amorphous organosilica (SiCOH) with a quarter of its siloxane linkages replaced by Si-CH2-Si (represented by Si32C16O48H32), reaction Si-O + H2 → Si-H + H-O of one molecule with one Si-O bond, site selected as typical, Si–O distance 1.62 Å, first shell of 3 O and 1 C for the attacked Si and 2 Si for the leaving O, Si–O–Si = 138° by rev-vdW-DF2 on r²SCAN+rVV10 geometries (remark: barely checked against measurements; the glass is a bond-switching model; probably about 0.2 eV too low, to judge by coupled cluster on molecules) → TS energy (relative to the isolated molecule and bare glass) 2.78 eV, ETS − E(lowest state of the molecule beside the bond) 2.78 eV
diamond cubic silicon in No. 227, substitutional C impurity neighboring an interstitial Co atom, charge 0, spin 1/2, about C2v symmetry, nucleus: Si with 4 Si at 2.35 to 2.40 Å and 1 Co at 2.50 Å, 2.5 Å from the atom with the most spin by r²SCAN on HSE06 geometries (remark: the isotropic part lacks core polarization) → isotropic ²⁹Si hyperfine parameter A_iso -1.68 MHz, b(²⁹Si) (A∥ = a + 2b) 1.33 MHz
ZB indium arsenide, substitutional Ca on the In site, N_defect = 1e20 cm^-3, charge state -1, free-carrier scattering omitted by HSE06 (partly with r²SCAN force constants) + T-matrix and Boltzmann transport (remark: the same calculation in r2SCAN missed its lab check on dopants that give free carriers; the defect's scattering is probably a little low) → phonon thermal conductivity at 200 K 17.8 W/(m K), phonon thermal conductivity at 400 K 10.2 W/(m K), phonon thermal conductivity at 600 K 7.17 W/(m K)
single Ru adatom at a B step (with a triangular microfacet) of Ru(0001), with Mn in every third edge site by transition-state theory on RPBE with PBEsol's prefactor (remark: the same calculation in r2SCAN+rVV10 missed its lab check on barriers; functionals disagree on its spin; the added element's arrangement is assumed) → jump rate per path parallel to the step at its foot, 25 °C 7.2 s⁻¹, jump rate per path parallel to the step at its foot, 100 °C 1300 s⁻¹, jump rate per path parallel to the step at its foot, 250 °C 510000 s⁻¹, jump rate per path parallel to the step at its foot, 400 °C 1.4e+07 s⁻¹
4H-SiC (P63mc) with P on 1.56% of the C sites (7.6×10²⁰ cm⁻³), periodic array of neutral dopants, site beside 4 Si (hexagonal), at the undoped r2SCAN lattice, site symmetry 3m, no spin-orbit coupling by TASK on r²SCAN geometries (remark: not checked against measurements; another form is close in energy, and other methods may prefer it) → EF − EC 0.350 eV
Mo3 cluster adsorbed on the bare TiN(111) surface with Ti termination, most stable configuration found, no reaction with the surface by RPBE (remark: the same calculation in r2SCAN+rVV10 missed its lab check; the slab's magnetism may be an artefact) → E/atom above the bulk metal 0.97 eV, average binding energy per atom of the supported cluster, free-atom reference (positive = bound) 4.68 eV
gaseous IrO2I2, name: diiododioxoiridium by ωB97M-V//ωB97X-D3(BJ) (remark: not checked against measurements; probably a little low, as the bonds to iodine come out too short) → EA_v 3.10 eV, negative-ion vertical detachment energy 4.84 eV
Ge2Ni2Y in No. 139, (101) single crystal, in-plane transport perpendicular to [010], fully diffuse surface scattering (p = 0) by r²SCAN + a Boltzmann size-effect model (remark: not checked against measurements; its bulk resistivity comes from a calculation that missed its lab check) → square-wire resistivity at 295 K and 5 nm linewidth 34.3 μΩ-cm, square-wire resistivity at 295 K and 10 nm linewidth 25.5 μΩ-cm, square-wire resistivity at 295 K and 20 nm linewidth 21.2 μΩ-cm
gas-phase dissociative ionization e⁻ + SnMe3(NH2) → SnMe3⁺ + NH2 + 2 e⁻ by r²SCAN-D4//ωB97X-D3(BJ) (remark: not checked against measurements) → Eth (thermochemical, 0 K) 9.47 eV
dimerized Si0.5Ge0.5(100)-(2×1) with all dimer atoms singly capped by hydrogen, etch step (*Ge)(*GeH)(*Si)Si(OH) + H2O(g) + H2O(g) → (*GeH)(*Si)Si(OH)2 + *GeH + H2O(g) (H2O breaking the Si-Ge back bond, with a second H2O as the proton's relay), Si site with initial bond lengths Si–O 1.66 Å, Si–Si 2.36 Å, Si–Ge 2.40 and 2.47 Å, cleavage of the 2.40 Å bond, 1.22 nm² surface cell by rev-vdW-DF2//r²SCAN+rVV10 (remark: not checked against measurements; one random arrangement of the alloy) → co-adsorption energy of the two reactant molecules (negative if bound) -0.90 eV, reaction energy from separated reactants to separated products -0.09 eV, net energy change from separated reactants to separated products at the best site located -0.14 eV, reaction energy from separated reactants to adsorbed products -0.47 eV, desorption energy E_des of the volatile product 0.37 eV
HCl on the GaN(0001) surface with three F atoms per four top-layer Ga, not dissociated, surface concentration 0.95E14 cm-2 by r²SCAN+rVV10 (remark: the slab has an unscreened polarization field; at best metastable, as a reacted form is lower in r2SCAN+rVV10) → Bader charge on the adsorbate (net, positive for electron loss) -0.01 e, E_vac(after adsorption) − E_vac(before adsorption) 0.51 eV
amorphous Ga-Zn oxide (Ga:Zn = 1:2), O atom (bonded to 1 Ga and 2 Zn; 3.09 Å from the defect) at interstitial H (charge -1; as H on metal; nearest metals Zn at 1.6 Å, Zn at 1.6 Å, Zn at 2.6 Å, Zn at 2.8 Å and Zn at 3.5 Å) by HSE06 on r²SCAN geometries (remark: such values missed their lab check; a learned potential made the glass; usually not the lowest form at this charge; includes a lasting rearrangement of the glass) → ¹⁷O NMR quadrupolar coupling parameter C_Q 4.84 MHz
Σ31 (651)[-111] symmetric tilt grain boundary in CsCl-type RhAl by LAK + Landauer transport (remark: the same calculation in r2SCAN missed its lab check on pure metals' clean boundaries) → areal resistance 3.00 fΩ m², electron reflection coefficient R (mean) 54.8 %, conductance per area from the Landauer formula 0.1826 ×10¹⁵ S/m²
gaseous methane (CH4), C atom (bonded to 4 H), isolated molecule by r²SCAN+rVV10 → bond distance R(C–H) 1.09 Å
niobium in No. 229, bound vacancy–oxygen pair, vacancies in thermal equilibrium, H2O and H2 partial pressures of 1 bar each, neglecting compound formation by r²SCAN+rVV10 on rescaled r²SCAN geometries (remark: not checked against measurements; beyond the dilute limit, so only a formal value) → log10 of the equilibrium concentration of dissolved O in atoms per host atom at 100 °C -1.8, log10 of the equilibrium concentration of dissolved O in atoms per host atom at 400 °C -1.5, log10 of the equilibrium concentration of dissolved O in atoms per host atom at 800 °C -1.3
amorphous In-Ga-Zn oxide (In:Ga:Zn = 5:1:6), O atom (bonded to 2 In, 1 Ga and 1 Zn at 1.89 to 2.44 Å), defect-free, quenched sample 1 by LAK on r²SCAN geometries (remark: such values missed their lab check; a learned potential made the glass) → ¹⁷O NMR quadrupolar coupling parameter C_Q -2.82 MHz
titanium in No. 194, substitutional W impurity by RPBE on r²SCAN geometries (remark: not checked against measurements) → W defect formation energy (reference: elemental bulk W) 0.75 eV
wz-AlN with a cation-site B concentration of 8.33%, (0001) film, +2% epitaxial strain, one Al44B4N48 SQS supercell by DFT (PBEsol) (remark: the same calculation in r2SCAN+rVV10 missed its lab check) → electromechanical coupling factor kt² 12.1 %
CInTi2 MAX phase, (0001) single crystal, in-plane transport perpendicular to [11-20], fully diffuse surface scattering (p = 0) by r²SCAN + a Boltzmann size-effect model (remark: not checked against measurements; its bulk resistivity comes from a calculation that missed its lab check) → square-wire resistivity at 295 K and 5 nm linewidth 22.9 μΩ-cm, square-wire resistivity at 295 K and 10 nm linewidth 16.2 μΩ-cm, square-wire resistivity at 295 K and 20 nm linewidth 12.6 μΩ-cm
gaseous PdO(OH), name: hydroxooxopalladium by ωB97X-D3(BJ) → shortest Pd–O bond length (central atom to ligand) 1.765 Å, center-to-ligand d_max(Pd–O) 1.905 Å, oxygen–palladium–oxygen angle 178 degrees
gaseous Ru(allyl)⁻, singlet, anion of: (allyl)ruthenium by ωB97X-D3(BJ) (remark: a ground state's spin is unsure; lacks the spin-orbit correction) → Ru partial atomic charge (Hirshfeld) -0.41 e, Hirshfeld charge of the allyl group -0.59 e
free pair of neutral neon and manganese atoms, lowest-lying electronic state obtained by scalar-relativistic r²SCAN → energy of the next electron configuration found above the lowest at 0.25 Å separation 0.82 eV, energy of the next electron configuration found above the lowest at 0.3 Å separation 0.02 eV, energy of the next electron configuration found above the lowest at 0.35 Å separation 0.66 eV, energy of the next electron configuration found above the lowest at 0.4 Å separation 0.13 eV, energy of the next electron configuration found above the lowest at 0.45 Å separation 0.27 eV, energy of the next electron configuration found above the lowest at 0.5 Å separation 0.55 eV
wurtzite aluminum nitride, substitutional Ca on the Al site, charge state -1, free-carrier scattering neglected, defect concentration 1 × 10²⁰ cm⁻³, directionally averaged by HSE06 (partly with r²SCAN force constants) + T-matrix and Boltzmann transport (remark: the same calculation in r2SCAN missed its lab check on dopants that give free carriers; the defect's scattering is probably a little low) → phonon thermal conductivity at 200 K 242 W/(m K), phonon thermal conductivity at 400 K 123 W/(m K), phonon thermal conductivity at 600 K 85.3 W/(m K)
cassiterite (tin dioxide), substitutional Sb on the Sn site, defects of charge +1, no scattering by free electrons or holes, mean over crystal directions by HSE06 (partly with r²SCAN force constants) + T-matrix and Boltzmann transport (remark: the same calculation in r2SCAN missed its lab check on dopants that give free carriers; the defect's scattering is probably a little low) → 300 K lattice thermal conductivity at a defect density of 1E17 cm-3 47.7 W/(m K), lattice component of the thermal conductivity at 300 K with 1 × 10¹⁸ defects per cm³ 47.7 W/(m K), κph (T = 300 K, n_def = 1 × 10¹⁹ cm⁻³) 47.5 W/(m K), lattice thermal conductivity κL (300 K, 1e20 defects/cm³) 45.7 W/(m K), phonon heat conductivity for 1 × 10²¹ defects per cubic centimeter at 300 K 35.8 W/(m K)